1. elementary step acac* + CH$_3$OH* -> Hacac* + CH$_3$O* on the Ru(10$\bar{1}$5) surface, Hacac: acetylacetone (enol), acac: acetylacetonate: RPBE//rev-vdW-DF2 (remark: a lower minimum lies just before the saddle) barrier height from the separately adsorbed reactants 0.42 eV